{"formula": "α-quartz SiO2(10-10) with 7.6 vicinal silanols per nm², after adsorbing 6.1 HCl per nm²", "case": "removal of one surface atom as SiCl4(g), 1.31 nm^2 surface supercell", "xc": "RPBE//r²SCAN+rVV10", "remark": "not checked against measurements; an upper bound", "lowest-energy removal cost among the sites examined, any ligands taken off the surface [eV]": 2.93}
{"formula": "sapphire (alumina)", "case": "interstitial Pt atom, charge +1, spin 1/2, about C1 symmetry, nucleus: Al with 6 O at 1.84 to 2.01 Å, 4.0 Å from the atom with the most spin", "xc": "HSE06", "²⁷Al quadrupolar coupling constant [MHz]": 2.39, "η": 0.58, "N↑ − N↓ in the atom's Voronoi cell [electrons]": 0.006, "PAW-sphere s spin population of the atom [electrons]": 0.001, "p-orbital spin population in the atom's PAW sphere [electrons]": 0.002, "d contribution to the site's PAW-sphere spin magnetisation [electrons]": 0.001}
{"formula": "a 6-atom Re cluster on Ir(111)", "case": "unreacted with the surface", "xc": "r²SCAN+rVV10", "remark": "this method missed its lab check", "E_upright/heaped − E_flat [eV]": 0.86}
{"formula": "a-GaZnO (Ga:Zn = 5:1)", "case": "Ga atom (bonded to 4 O; 1.86 Å from the defect) at an O vacancy (charge +2; the missing O was bonded to 3 Ga; nearest metals Ga at 1.9 Å, Ga at 2.8 Å, Ga at 2.9 Å, Ga at 3.1 Å and Ga at 3.6 Å)", "xc": "LAK on r²SCAN geometries", "remark": "such values missed their lab check; a learned potential made the glass; includes a lasting rearrangement of the glass", "quadrupole interaction constant C_Q of the ⁷¹Ga nucleus [MHz]": 22.2}
{"formula": "β-gallium oxide", "case": "W incorporated on the Ga sublattice, charge 0, spin 3/2, on the Ga site with 6 O at a mean 2.00 Å, about Cs symmetry, nucleus: Ga with 4 O at 1.83 to 1.87 Å, 3.33 Å from the atom with the most spin", "xc": "HSE06", "remark": "rough, as it's sensitive to the k-mesh; the isotropic part lacks core polarization", "A_iso(⁶⁹Ga) [MHz]": 17.5, "⁶⁹Ga anisotropic hyperfine parameter b (A∥ = a + 2b) [MHz]": 0.74}
{"formula": "a-GaZnO (Ga:Zn = 1:2)", "case": "O atom (neighbours Ga at 1.80 Å (which has 4 O), Ga at 1.89 Å (4 O), Zn at 1.98 Å (4 O)), quenched structure 3, no defects", "xc": "HSE06 ΔSCF on r²SCAN geometries", "remark": "not checked against measurements; a learned potential made the glass", "O 1s chemical shift in binding energy, referenced to the average of all O sites in the defect-free film [eV]": 0.05}
{"formula": "otherwise Cl-terminated Ge(001)-(2×1)", "case": "reaction AsH2C(CH3)3(g) → AsHC(CH3)3* + H* (dissociative adsorption) at the two atoms of one dimer (bare Ge and bare Ge), periodic surface cell, 2.56 nm²", "xc": "r²SCAN+rVV10", "remark": "not checked against measurements", "E_ads of the unreacted molecule (negative = bound) [eV]": -1.91, "reaction energy relative to the separated reactants [eV]": -1.99}
{"formula": "a Ge dangling bond (backed by three Si) near the interface of SiO2 on relaxed Si0.75Ge0.25(001)", "case": "0.5 Å into the Si0.75Ge0.25 from interface 2, total charge 0, reaction: Ge-H → bare Ge + H in a nearby bond", "xc": "RPBE + transition-state theory with a kT/h prefactor", "remark": "one path at one site in one model; more than one step, with one saddle converged; the same calculation in HSE06 missed its lab check", "base-10 logarithm of the zero-point-corrected forward rate in s⁻¹ at 125 °C": -11.6, "base-10 logarithm of the zero-point-corrected forward rate in s⁻¹ at 400 °C": -1.4}
{"formula": "polar Pca2₁ phase of HfO2 with 6.25 cat.% Y and 6.25 cat.% P", "case": "zero stress, single Hf28Y2P2O64 SQS, homogeneous polarization switching via Pbcm, O ions crossing the cation planes", "xc": "r²SCAN+rVV10", "mean distance moved by the anions relative to the cations [angstrom]": 0.851, "mean effective charge of an anion over its switching displacement [e]": -2.04}
{"formula": "bare Ta(110)", "case": "C atom (in C6H18HfN3; bonded to 3 H and N; C-N 1.47 Å; one of 5 alike) of the adsorbed product of the step Hf(NMe2)4 → Hf(NMe2)3* + NMe2*, coverage 0.81 per nm²", "xc": "RPBE ΔSCF on r²SCAN+rVV10 geometries", "remark": "its lab check passed, but had no case like this; the product may have lower forms", "EB(C 1s) (EF = 0, calibrated to one experimental line) [eV]": 285.64}
{"formula": "Mn_Mo + H adatom pair in a suspended 2H-MoSe2 monolayer", "xc": "r²SCAN+rVV10+SOC", "remark": "such values missed their lab check", "trap level Et − Ev (-/2-) [eV]": 2.17, "trap depth Ec − Et (-/2-) [eV]": -0.71, "Fermi-level position of the -1/-2 charge-state transition, with the vacuum level as zero [eV]": -3.31}
{"formula": "Te-substituted GaP (F-43m, 3.12% Te occupancy on the P site, 7.7×10²⁰ cm⁻³)", "case": "neutral dopants on a regular lattice, r2SCAN cell of the dopant-free crystal, SOC off", "xc": "LAK on r²SCAN geometries", "remark": "not checked against measurements; the sampled k-points may miss some valleys", "EF − EC (undoped host with the same number of electrons in jellium) [eV]": 0.211}
{"formula": "beta-silicon nitride", "sg": "P63/m", "case": "B incorporated on the Si sublattice neighboring antisite Si on the N sublattice, charge +1, spin 1/2, on the N site with 3 Si at a mean 1.73 Å, about C1 symmetry, nucleus: Si with 1 N at 1.94 Å, 1 B at 2.17 Å and 2 Si at 2.21 Å, part of the defect and with the most spin", "xc": "HSE06", "remark": "the isotropic part lacks core polarization", "²⁹Si A-tensor principal component of least magnitude [MHz]": -201, "middle principal silicon-29 HFC value by magnitude [MHz]": -203, "silicon-29 hyperfine interaction along the principal axis of strongest coupling [MHz]": -384}
{"formula": "Pb-substituted InSb (F-43m, 3.12% Pb occupancy on the In site, 4.5×10²⁰ cm⁻³)", "case": "periodically repeated neutral impurity, at the pure host's r2SCAN+rVV10 lattice constants, SOC not included", "xc": "LAK on r²SCAN geometries", "remark": "not checked against measurements; its carriers are neither clearly free nor bound; the conduction band edge is ill-defined", "lowest majority-spin CBM sublevel shift (doped minus undoped) [eV]": -0.338, "spectral weight of the lowest majority-spin level of the split conduction band minimum [%]": 52, "doping-induced shift of the second-lowest sublevel of the split conduction band edge (majority spin) [eV]": 0.180, "second-lowest split CB-edge level spectral weight, majority spin [%]": 45}
{"formula": "O vacancy near the o-Hf0.5Zr0.5O2(100)/a-Al2O3 interface", "case": "distance to interface 2 = 0.1 Å, in a-Al2O3, nearest neighbors 2 × Al, 1 × Hf, 1 × Zr", "xc": "HISS", "remark": "one site in one model; a metastable level in HSE06; the same calculation in HSE06 missed its lab check", "(+1/0) charge transition level above the VBM of orthorhombic Hf0.5Zr0.5O2 [eV]": 4.79}
{"formula": "non-polar orthorhombic (Pbcn) HfO2 with Mg on 3.12% of the cation sites and W on 3.12% of the cation sites", "case": "stress-free, one quasi-random Hf30MgWO64 cell", "xc": "r²SCAN+rVV10", "remark": "not checked against measurements", "short lattice constant of the pseudocubic cell [angstrom]": 4.887, "length of the middle pseudocubic axis [angstrom]": 5.197, "largest pseudocubic lattice parameter [angstrom]": 5.710}